Computed values

r2SCAN meta-GGA gives the orthorhombic Sn2VSc (100) surface in Pmn21 (6.4 Å thin film) a theoretical band gap of 0.0 eV.
DFT (PBEsol) predicts that the FeB-type HfSi (100) surface (17.2 Å thin film) has a theoretical band gap of 0.0 eV.